We ran DFT (PBEsol) on SrMg2InGe (I4mm) and found that its single-crystal elastic constant C33 is 90.30 GPa, its single-crystal elastic constant C44 is 37.78 GPa, its isotropic Poisson ratio (VRH) is 0.211, its polycrystalline P-wave velocity is 4.468 km s⁻¹, its aggregate shear-wave velocity VS is 2.704 km s⁻¹ and its θD from the mean sound velocity is 304.3 K.
When a Zr2N2O(010) slab (C2/m) (8.5 Å thick layer) is calculated with HSE06 hybrid DFT, the valence band maximum below the vacuum level is 5.16 eV.
We ran DFT (PBEsol) on a RhCo3(311) slab (Pm-3m) (6.5 Å thick layer) and found that its near-Fermi-level density of states (DOS, window half-width ≈ 0.2 eV) is 1.277 states/eV per atom, its spin polarization around the Fermi energy is -58.15 % and its largest atomic spin magnetic moment is 1.954 μ_B.
When a selenium atom occupying a sulfur lattice site (Se_S) in a sheet of ZrS2 (3.12% Se-doped) is calculated with HSE06 hybrid DFT, the thickness excluding van der Waals radii is 3.083 angstrom, the mean dopant-site bond length (CN = 3) is 2.694 angstrom and the change in the in-plane area per atom is 0.195 %.
When a Mn2Pd3Au6(100) slab (C2/m) (8.6 Å thick layer) is calculated with DFT-LDA, the net spin moment is 0.81 Bohr magnetons per atom.
We ran HSE06 hybrid DFT on a HfFeRhAl(110) slab (F-43m) (10.8 Å thick layer) and found that its net spin moment is 0.23 Bohr magnetons per atom.
When a MnFeAs(10-10) slab (P-62m) (21.4 Å thick layer) is calculated with r2SCAN meta-GGA, the mean nearest-neighbour (NN) spacing is 2.422 angstrom, the slab thickness between the outermost nuclei is 20.71 angstrom and the shortest interatomic distance d_min is 2.329 angstrom.
When In substituting for Si (site 4 of 4) in Sn4Si4CGe7 (P1) (1 in 8) is calculated with DFT (PBEsol), the ΔE_sub is 0.46 eV.
We ran r²SCAN+rVV10 on MoVPt2Se8 (P2) (remark: doubtful) and found that its a is 5.984 angstrom, its unit-cell parameter b is 6.948 angstrom, its c lattice constant is 6.231 angstrom, its D_calc is 7.491 g/cc, its mean nearest-neighbour (NN) spacing is 2.466 angstrom and its lattice parameter β (conventional cell) is 90.16 deg.
We ran r2SCAN meta-GGA on a neutral arsenic-on-aluminum antisite (As_Al) (site 3 of 5) in GaAl5As3Sb3 (Pm) (48-atom cell, μi = μi(pure element)) and found that its defect formation energy is 2.22 eV.
We ran r²SCAN+rVV10 on an YScAg4(100) slab (Cmmm) (5.1 Å thick layer) and found that its near-Fermi-level density of states (DOS, window half-width ≈ 0.2 eV) is 0.884 states/eV per atom.
We ran AM05 on TaCr3S8 (R-3m) and found that its near-Fermi-level density of states (DOS, window half-width ≈ 0.4 eV) is 0.535 states/eV per atom, its spin polarization around the Fermi energy is 75.42 % and its largest atomic spin magnetic moment is 2.576 μ_B.